DFT results

Formula & Space group & Method & Plasma frequency ω_p [eV] & v_F,rms [×10⁵ m/s] & ρ·λ [×10⁻¹⁶ Ω m²] & Spin polarisation of the current [%] \\
\hline
AlPtNiMn & F-43m & DFT-r2SCAN & 6.73 & 6.18 & 7.99 & 52 \\